First-principles data

| Formula | Case | Method | Remark | E^f (q = -1) [eV] |
|---|---|---|---|---|
| O interstitial near the amorphous La$_{2}$O$_{3}$/amorphous SiO$_{2}$ interface | located 3.2 Å from interface 1 within a-La$_{2}$O$_{3}$, at q = +2 bonded to 4 La + 1 O, at q = -2 bonded to 4 La, E$_{F}$ at the amorphous La$_{2}$O$_{3}$ VBM, vs molecular O$_{2}$ | r²SCAN | one site in one model; includes a wider rearrangement of the stack; its depth differs with its charge; not checked against measurements | 0.91 |